Simulation summary

[PBEsol ΔSCF on r2SCAN geometries] β-Si₃N₄, defect pair of a Hf-for-Si substitution and a vacancy on the N sublattice, charge -3, on the N site with 3 Si at 1.73 to 1.74 Å, atom: Hf with 3 N at 2.05 to 2.09 Å and 2 Si at 2.57 Å, part of the defect (remark: such values missed their lab check, which had only other elements; the frozen core may make Hf's shifts 10 to 20% too large): core-level Hf 4f binding-energy shift (relative to Hf on Si's site at charge 0) = -3.38 eV
[HSE06 ΔSCF on r2SCAN geometries] beta-Ga2O3 (space group C2/m), Hf on Ga's site next to interstitial O, charge -1, on the Ga site with 6 O at 1.94 to 2.07 Å, atom: Hf with 7 O at 2.04 to 2.31 Å, part of the defect (remark: such values missed their lab check, which had only other elements; the frozen core may make Hf's shifts 10 to 20% too large): core-level Hf 4f binding-energy shift (relative to Hf on Ga's site at charge +1) = -1.58 eV
[r2SCAN ΔSCF] baddeleyite-type HfO₂, defect pair of a Ba-for-Hf substitution and a vacancy on the O sublattice, charge -2, on the O site with 3 Hf at 2.04 to 2.14 Å, atom: Hf with 6 O at 2.10 to 2.32 Å, 2.0 Å from the defect (remark: such values missed their lab check, which had only other elements; the frozen core may make Hf's shifts 10 to 20% too large): core-level Hf 4f binding-energy shift (relative to the perfect crystal) = -1.18 eV, initial-state part of the Hf 4f shift (relative to the perfect crystal) = -0.61 eV, final-state (screening) part of the Hf 4f shift (relative to the perfect crystal) = -0.57 eV
[PBEsol ΔSCF on HSE06 geometries] orthorhombic Hf₀.₅Zr₀.₅O₂(100) slab supported on non-crystalline SiO₂, Hf atom (bonded to 5 O at 1.98 to 2.34 Å and 1 H at 1.99 Å; bonded to the added H; 1.3 Å into the orthorhombic Hf0.5Zr0.5O2 from the interface) at an O vacancy with added 2 H (charge -2; 0.1 Å into the amorphous SiO2 from the interface) in a stack (remark: atoms' shifts narrowly missed their lab check; one small model of the interface; the alloy is an ordered stand-in; the frozen core made Hf's shifts 21% too large in test molecules): core-level Hf 4f binding-energy shift (relative to the same atom without the defect) = -1.12 eV, initial-state part of the Hf 4f shift (relative to the same atom without the defect) = -0.73 eV, final-state (screening) part of the Hf 4f shift (relative to the same atom without the defect) = -0.39 eV